Task: estimate the r2SCAN meta-GGA result for the 121Sb Mössbauer spectrum of Ti₆AuSb (#200).
Answer: isomer shift at Sb nuclei (InSb standard) 2.74 mm/s, eQV_zz(Sb) 0.05 mm/s, EFG V_zz (Sb) -0.116 ×10²¹ V/m² and antimony electric field gradient (EFG) asymmetry parameter 0.00

Task: estimate the r2SCAN + SOC result for KLi₂LaSb₂ (#164).
Answer: SO split-off energy 0.56 eV, SOC-induced valence-band spin splitting 0.00 meV, spin-splitting coefficient α_VB 0.00 eV Å, SOC-induced conduction-band spin splitting 0.00 meV and spin-splitting strength α in the conduction band 0.00 eV Å